DFT results

[DFT-r2SCAN] tetragonal Ni2NbSi3 (space group P-4m2, No. 115): theoretical density = 5.754 g/cc, mean NN distance = 2.382 Å, a-axis lattice constant = 3.868 Å, lattice parameter c = 5.683 Å, Nb-site bond length averaged over the 4 nearest neighbours = 2.455 Å
[r²SCAN+D3(BJ)] trigonal Pt2HfS5Se (space group P3m1, No. 156): theoretical density = 7.401 g/cc, mean NN distance = 2.451 Å, a-axis lattice constant = 3.590 Å, lattice parameter c = 16.24 Å, Hf-site bond length averaged over the 6 nearest neighbours = 2.582 Å
[DFT-r2SCAN] orthorhombic MgZrSc2 (space group Pmm2, No. 25): theoretical density = 3.597 g/cc, mean NN distance = 3.131 Å, a-axis lattice constant = 3.233 Å, b-axis lattice constant = 4.539 Å, lattice parameter c = 6.464 Å, Mg-site bond length averaged over the 12 nearest neighbours = 3.242 Å
[DFT-r2SCAN] Pt2Al (space group Cmc21): theoretical density = 15.22 g/cc, mean NN distance = 2.554 Å, a-axis lattice constant = 2.808 Å, b-axis lattice constant = 9.363 Å, lattice parameter c = 6.927 Å, avg. 1NN shell distance (Pt site) = 2.776 Å
[DFT-r2SCAN] orthorhombic Ni2SrSiGe (space group Fmm2, No. 42): theoretical density = 5.875 g/cc, mean NN distance = 2.491 Å, Si–neighbour distance averaged over the 4 closest atoms = 2.285 Å, Ge–neighbour distance averaged over the 4 closest atoms = 2.358 Å
[DFT-r2SCAN] monoclinic AlSn3Ca2 (space group Cm, No. 8): theoretical density = 4.774 g/cc, mean NN distance = 2.973 Å, a-axis lattice constant = 11.88 Å, b-axis lattice constant = 4.557 Å, lattice parameter c = 7.442 Å, cell angle beta (conventional cell) = 126.9 degrees
[DFT-r2SCAN] full-Heusler SnPd2Sc, uniaxially strained by +1% along [001]: theoretical density = 8.934 g/cc, mean NN distance = 2.833 Å, shortest Sn nearest-neighbour distance = 2.833 Å, maximum first-shell bond length around tin = 2.833 Å, average transverse strain = -0.444 %
[DFT-HSE06] tetragonal WHgO4 (space group I41/a, No. 88): theoretical density = 9.421 g/cc, mean NN distance = 1.890 Å, a-axis lattice constant = 5.303 Å, lattice parameter c = 11.24 Å, Hg-site bond length averaged over the 8 nearest neighbours = 2.477 Å [lab value: WHgO4 (monoclinic, C2/c): density = 9.212 g/cm³]
[DFT-r2SCAN] monoclinic BiInSe4 (space group P2/c, No. 13): theoretical density = 5.743 g/cc, mean NN distance = 2.577 Å, a-axis lattice constant = 5.207 Å, b-axis lattice constant = 9.996 Å, lattice parameter c = 7.176 Å, cell angle beta (conventional cell) = 97.97 degrees
[DFT-r2SCAN] Sr2RuRhFe2Si4 (space group C222): theoretical density = 5.705 g/cc, mean NN distance = 2.502 Å, a-axis lattice constant = 5.816 Å, b-axis lattice constant = 10.39 Å, lattice parameter c = 5.813 Å, Rh-site bond length averaged over the 4 nearest neighbours = 2.327 Å
[DFT-HSE06] trigonal WAlScO6 (space group P-31c, No. 163): theoretical density = 6.250 g/cc, mean NN distance = 1.936 Å, a-axis lattice constant = 5.042 Å, lattice parameter c = 8.492 Å, Al-site bond length averaged over the 6 nearest neighbours = 1.964 Å
[DFT-r2SCAN] monoclinic GaAlP2O8 (space group Cm, No. 8): theoretical density = 3.647 g/cc, mean NN distance = 1.636 Å, a-axis lattice constant = 10.38 Å, b-axis lattice constant = 3.480 Å, cell angle beta (conventional cell) = 103.1 degrees, avg. 1NN shell distance (P site) = 1.642 Å